{"compound": "N2 on the Ir(111) surface at a hexafluoroacetylacetonate precoverage of 1.9 nm⁻²", "system": "1.61 nm² cell, hfac: hexafluoroacetylacetonate", "method": "rev-vdW-DF2", "minimum adsorbate–surface N–Ir distance [Å]": 1.94, "N-N bond length of the adsorbed species [Å]": 1.12}